DFT results

When Rh (fcc) sigma-3 (111)[1$\bar{1}$0] symmetric tilt grain boundary containing Ag (substituting for Rh on the boundary plane, one solute atom per 0.75 nm²) is calculated with DFT-r2SCAN (remark: this method missed its lab check), the segregation energy from a substitutional site in bulk Rh (negative if bound) is -0.09 eV.